formula & space group & system & functional & remark & result \\
\hline
NbW6 & R-3m & - & MACE-MPA-0 (machine-learned potential) & without LO-TO splitting & highest zone-center phonon frequency 241 cm⁻¹ \\
orthorhombic ordered Cd$_{0.5}$Zn$_{0.5}$Te & Pmm2 & (001) biaxial strain, ε = -2% & r2SCAN & - & calculated smallest direct gap 1.355 eV \\